When Ca3Hf3Sn2C2 (P-4m2, No. 115) is calculated with DFT (r2SCAN), the lattice parameter a is 4.695 angstrom and the unit-cell parameter c is 9.374 angstrom.
When Cr substituting for Fe in CdFe2O4 (I41/amd) (1 in 8) is calculated with DFT (PBEsol), the lattice parameter a is 6.060 angstrom, the unit-cell parameter c is 8.805 angstrom, the mean dopant-site bond length (CN = 6) is 1.967 angstrom and the volume change per atom is -0.263 %.
When Si5CGe4 (Cm, No. 8) is calculated with DFT (PBEsol), the lattice parameter a is 6.453 angstrom, the b lattice parameter is 18.83 angstrom and the unit-cell parameter c is 3.728 angstrom.
When Bi2Te3-type diindium tritelluride is calculated with PBE+D3(BJ), the lattice parameter a is 4.285 angstrom, the unit-cell parameter c is 28.28 angstrom, the crystallographic density Dx is 6.784 g cm⁻³, the mean distance to the closest neighbouring atom is 2.951 angstrom and the average interlayer spacing is 9.425 angstrom. Experimentally, it has a = 4.27, c = 29.65 Å (tetradymite type, high-pressure phase). Experimentally, In2Te3 (β, sphalerite, F-43m) has a density of 5.73 g/cm³.
When P substituting for S in demicheleite-(Cl) (BiSCl) (Pnma) (25% P) is calculated with r2SCAN+D3(BJ), the lattice parameter a is 8.058 angstrom, the b lattice parameter is 4.000 angstrom, the unit-cell parameter c is 9.577 angstrom, the mean dopant-site bond length (CN = 3) is 2.671 angstrom and the volume change per atom is -0.262 %.
When Ge on a lattice site (GeC) (site 1 of 2) in graphite (carbon) (P6_3/mmc, No. 194) (1 in 36) is calculated with rev-vdW-DF2, the lattice parameter a is 2.490 angstrom, the unit-cell parameter c is 6.830 angstrom, the mean dopant-site bond length (CN = 3) is 1.805 angstrom and the volume change per atom is 5.421 %.
We ran DFT (PBEsol) on Zn substituting for Al in CuAu-ordered AlGaN2 (P-4m2) (1 in 8) and found that its lattice parameter a is 3.153 angstrom, its unit-cell parameter c is 4.428 angstrom, its mean dopant-site bond length (CN = 4) is 2.000 angstrom and its volume change per atom is 0.784 %.
When a (11-20) film of AlCu (about 8 Å thick ({110} on the underlying cubic axes)) is calculated with DFT (PBEsol), the lattice parameter a is 4.376 angstrom, the b lattice parameter is 4.773 angstrom, the mean distance to the closest neighbouring atom is 2.537 angstrom and the thickness excluding van der Waals radii is 7.019 angstrom.